Calculated properties

transition-state theory on ωB97M-V//r2SCAN+rVV10 predicts that (1-ethyl-1,4-cyclohexadiene)(ethylbenzene)ruthenium adsorbed on clean, unfunctionalized surface of amorphous HfO2 (10 Pa gas pressure, 1.19 nm² cell) (remark: not checked against measurements; one patch of a glass that a learned potential made) has a base-10 logarithm of the equilibrium fractional coverage of the intact adsorbate at 250 °C, without reactions of 0.0.